amorphous HfO2 with 6.7 OH per nm², reaction OctPO3H2* → OctPO3H2 at a full inhibitor layer of octylphosphonic acid (bound by OctPO3H2 + OH* → PC8H17O3* + H* + H2O; 5.0 per nm²), 1.19 nm² cell by transition-state theory on r2SCAN+rVV10 (remark: this method missed its lab check on layers' densities and losses; from a constrained structure, not a true saddle; one patch of a glass that a learned potential made; with estimated vibrations) => Arrhenius activation energy E_a,f of the forward step, T = 250 °C 0.52 eV, log10 of the forward Arrhenius prefactor in s⁻¹ at 250 °C 13.5, log10 of the forward rate coefficient in s⁻¹ at 250 °C 8.5
clean TiN (100) facet, reaction Mo(CO)6 → Mo(CO)5* + CO* at a full inhibitor layer of pivalic acid (bound by tBuCOOH → C5H9O2* + ½ H2; 3.9 per nm²), less one molecule per cell,, A = 1.78 nm², P = 10 Pa by transition-state theory on optB88-vdW//r2SCAN+rVV10 (remark: not checked against measurements; with estimated vibrations) => log10 of the reactive uptake coefficient at 250 °C -28.6
amorphous SiO₂ with 4.1 OH per nm² after the reaction O-H* + Ru(EtCp)(NC4H4) → O-Ru(EtCp)* + pyrrole, reaction Ru(EtCp)* + H2 → RuH* + EtCpH, simulation cell cross-section 1.45 nm² by rev-vdW-DF2//r2SCAN+rVV10 (remark: not checked against measurements; one patch of a glass that a learned potential made; the precursor's own reaction is doubtful; the reference surface relaxed to a lower form; the slab has a lower form) => ΔE_rxn (separated reactants → separated products) 4.16 eV, ΔE, separated reactants → separated products, annealed surface 3.08 eV
bare W(110), reaction [C4H9S]* + WCl5 → Cl* + [C4H9S]WCl4 at a full inhibitor layer of butanethiol (bound by BuSH → C4H9S* + ½ H2; 6.1 per nm²), 1.48 nm² cell by optB88-vdW//r2SCAN+rVV10 (remark: not checked against measurements; a higher saddle may lie on the way; an inhibitor lifts off the surface, over an unknown barrier; includes a rearrangement of the surface; the top may be a constrained point on the way into the layer) => apparent barrier (transition state vs. separated reactants) 1.46 eV